Calculated properties

## I-adsorbed Ge(100) (θ = 3.1 I/nm², clean starting surface: p(2×2), buckled dimers), reaction HI(g) → I(surface) + 1/2 H2(g), 1.28 nm² surface cell
HSE06//r2SCAN+rVV10 results
remark: r2SCAN+rVV10 missed its lab check on metals
mean ΔE_rxn from zero up to this coverage: -1.38 eV

## initially bare surface of amorphous Al₂O₃ with sulfur replacing 14.4 oxygen atoms per square nanometer, reaction O(surface) + H2S(g) → S(surface) + H2O(g), 1.11 nm² surface cell
HSE06//r2SCAN+rVV10 results
remark: not checked against measurements; a rebuilt layer, which a real surface needn't reach; one patch of a glass that a learned potential made; the slab may be too thin
mean ΔE_rxn from zero up to this coverage: 0.74 eV
mean energy of reaction for raising the coverage from 9.9 per nm² to this value: 0.92 eV

## initially bare NbN(100), after replacing 5.2 N per nm² by 3 Cl each, reaction N(surface) + 3 HCl(g) → 3 Cl(surface) + NH3(g), 0.78 nm² cell
r2SCAN+rVV10 results
remark: not checked against measurements; a rebuilt layer, which a real surface needn't reach; the slab may be too thin
mean ΔE_rxn from zero up to this coverage: -2.49 eV
mean energy of reaction for raising the coverage from 2.6 per nm² to this value: -1.34 eV

## H-terminated 4H-SiC(000-1) (one H per top C atom) after adsorption of 3.1 HF per nm², reaction HF(g) → HF(surface, split or whole), 0.98 nm² surface cell
RPA@PBEsol//r2SCAN+rVV10 results
remark: r2SCAN+rVV10 missed its lab check on metals; a rebuilt layer, which a real surface needn't reach; on the hexagonally stacked one of this polytype's two terraces
mean ΔE_rxn from zero up to this coverage: -1.17 eV

## Br/Rh(100) with 13.9 Br atoms nm⁻² adsorbed on the originally clean surface, reaction Br(g) → Br(surface), 1.15 nm² surface cell
r2SCAN+rVV10 results
remark: this method missed its lab check; a rebuilt layer, which a real surface needn't reach; its electronic state is in doubt
mean ΔE_rxn from zero up to this coverage: -2.67 eV

## initially bare W(100), after adsorbing 10.0 F per nm², reaction F(g) → F(surface), 0.80 nm² cell
rev-vdW-DF2//r2SCAN+rVV10 results
remark: r2SCAN+rVV10 missed its lab check; r2SCAN+rVV10's magnetism here may be an artefact
mean ΔE_rxn from zero up to this coverage: -5.65 eV

## GaN(10-10) with Ga–F and N–H capping, one per top atom, after 2.0 N per nm² have each given way to 3 F, reaction N(surface) + 3/2 F2(g) → 3 F(surface) + 1/2 N2(g), 0.99 nm² surface cell
RPBE//r2SCAN+rVV10 results
remark: not checked against measurements; a rebuilt layer, which a real surface needn't reach
mean ΔE_rxn from zero up to this coverage: -7.91 eV

## Si(111) surface with every top-layer Si capped by one OH, after 7.8 OH per nm² are exchanged for Cl, reaction OH(surface) + HCl(g) → Cl(surface) + H2O(g), 1.15 nm² surface cell
r2SCAN+rVV10 results
remark: this method missed its lab check on metals
mean ΔE_rxn from zero up to this coverage: -0.14 eV
mean energy of reaction for raising the coverage from 5.2 per nm² to this value: -0.09 eV

## N/Mo(211) with 2.1 N atoms nm⁻² adsorbed on the originally clean surface, reaction NH3(g) → N(surface) + 3/2 H2(g), 0.97 nm² surface cell
rev-vdW-DF2//r2SCAN+rVV10 results
remark: r2SCAN+rVV10 missed its lab check; its electronic state is in doubt; r2SCAN+rVV10's magnetism here may be an artefact
mean ΔE_rxn from zero up to this coverage: -0.73 eV

## H/Ag(111) with 27.8 H atoms nm⁻² adsorbed on the originally clean surface, reaction 1/2 H2(g) → H(surface), 0.86 nm² surface cell
r2SCAN+rVV10 results
remark: this method missed its lab check; a rebuilt layer, which a real surface needn't reach
mean ΔE_rxn from zero up to this coverage: 0.33 eV
mean energy of reaction for raising the coverage from 20.9 per nm² to this value: 0.48 eV